First-principles data

Crystal, Symmetry, System, Theory, Remark, WF [eV]
Mg3Pd4Al2 intermetallic, P-3m1, "(10-11) facet, d_slab = 10.3 Å", rev-vdW-DF2, -, 4.08
SrAgCu intermetallic, P-6m2, "(11-20) facet, d_slab = 11.2 Å", DFT (PBEsol), -, 3.20
Fe2Si, P-3m1, "(11-20) surface, 7.8 Å film", SOGGA, -, 4.94
Pt8Sn intermetallic, I4/mmm, "(001) facet, d_slab = 4.0 Å", DFT (PBEsol), -, 5.50
Ta4Mo3 intermetallic, R3m, "(11-20) facet, d_slab = 4.5 Å", r2SCAN meta-GGA, -, 4.56
MoReS3Te, Pm, "freestanding sheet, 5 layers thick", vdW-DF2, doubtful, 4.16
titanium tantalum germanide TiTa2Ge6, C222, "(001) facet, d_slab = 13.5 Å", HSE06 hybrid DFT, -, 4.33
AuSn2 intermetallic, C2/c, "(001) facet, d_slab = 6.4 Å", r2SCAN+SOC, -, 4.42
Y5Ir4In intermetallic, P4/mmm, "(110) facet, d_slab = 9.4 Å", HSE06 hybrid DFT, -, 3.58
Ru4Rh3 intermetallic, P6_3/m, "(0001) facet, d_slab = 8.5 Å", r2SCAN meta-GGA, -, 5.11
Ta2Co3Sn intermetallic, -, "slab model of the (10-10) surface, about 13 Å thick, orientation given in the ordered crystal's axes, with iridium in place of the outermost cobalt", DFT-LDA, -, 4.51
Ti2NiZn5 intermetallic, I4/mmm, "(100) facet, d_slab = 5.7 Å", HSE06 hybrid DFT, -, 4.19
HfPt4S2Se8, -, "bromine on the selenium site (BrSe) (site 6 of 8) in a sheet, 1-in-16 replacement", HSE06 hybrid DFT, doubtful, 4.91
Ni2AgIn2 intermetallic, -, "slab model of the (0001) surface, roughly 10 angstroms thick, using the ordered phase's crystallographic axes", r2SCAN meta-GGA, -, 4.29
HfV2SnS8, Pm, "sheet, 2 layers", r2SCAN meta-GGA, -, 6.32
yttrium hafnium nitride Y2Hf2N3, C2/m, "(010) facet, d_slab = 8.4 Å", HSE06 hybrid DFT, -, 2.92